At the DFT-r2SCAN level, AgPtCuAl5 in P4mm shows a density of states within about 0.2 eV of the Fermi level of 0.273 states/eV per atom.